First-principles data

HSE06 on r2SCAN geometries run on InGaZnO₄ in the amorphous state, O atom (bonded to 4 Zn; 3.06 Å from the defect) at an O vacancy (charge +2; the missing O was bonded to 1 In, 1 Ga and 1 Zn; nearest metals Zn at 2.3 Å, In at 2.6 Å, Ga at 2.7 Å, Zn at 3.2 Å and In at 3.4 Å) (remark: such values missed their lab check; a learned potential made the glass) finished: electric quadrupole coupling constant C_Q of the O-17 nucleus = -2.64 MHz